Calculated properties

ordered Ge₀.₅Si₀.₅O₂ in C2, -1.5% uniaxial strain along [100] | PBE | calculated VBM–CBM gap 4.38 eV
Sc₂GaN₃ in P3̄m1 | HSEsol | calculated VBM–CBM gap 1.85 eV
defect chalcopyrite zinc thiogallate in I4̄ | HSE06@PBE | calculated VBM–CBM gap 3.53 eV
Au7Zn in P2/m | TPSS | calculated VBM–CBM gap 0.00 eV